At the TPSS level, moissanite-6H (SiC) (starting from P63mc structure 2) (remark: doubtful: it includes the strain energy of another functional's geometry) shows an energy relative to the P3m1 phase of -588.9 meV per atom.